Computed values

## the reaction N2H4* → 2 NH2* on Mo(321) precovered with 2.7 CH2CHCH2 per nm², 1.11 nm² cell
r2SCAN+rVV10//rev-vdW-DF2 results
remark: the same calculation in rev-vdW-DF2 missed its lab check on clean surfaces' barriers
Ea of the reverse step, with the products adsorbed apart as the reference: 3.67 eV
transition-state energy relative to that on the clean surface, both referenced to the gas phase: 0.55 eV